{"compound": "Mo(110), with half a layer of O in threefold hollows (2×1)", "system": "surface Mo atom (bonded to O and 10 Mo, and to O of the adsorbate; 1.1 Å below the adsorbate-free surface's top heavy atom) beside intact adsorbed iPrOH, coverage 0.89 per nm²", "method": "r²SCAN on r²SCAN+rVV10 geometries", "Bader atomic charge q(Mo) in the electronic ground state [e]": 0.52, "Bader charge on Mo in the core-hole state, including the charge of the hole [e]": 0.08}